DFT results

compound, symmetry, method, result, measured
Cl2CsI4Nb, C2, HSEsol, calculated lowest direct bandgap 1.34 eV; mass per unit volume 3.92 g cm⁻³, -
CsRbSe, P41, r2SCAN+rVV10, formation enthalpy -1.2 eV per atom, -
CsClO3, R3m, HSE06, calculated lowest direct bandgap 7.20 eV; mass per unit volume 3.43 g cm⁻³; energy above the convex hull of competing phases 144 meV atom⁻¹, density 3.57 g/cm³
BaTe3Zr, Pnma, r2SCAN+rVV10, volume 34 Å^3/atom, -
BaNi4Se6, C2/m, HSE06, calculated energy band gap 0.5 eV, -
KCuF4, Immm, r²SCAN, magnetic moment per atom 0.0 μ_B/atom, -
LiN2Nb, P2/c, HSE06, calculated energy band gap 1.9 eV, -
Fe2O3, R-3, r²SCAN, energetic preference for ferromagnetism over the lowest-lying alternative ordering -248 meV per magnetic atom, -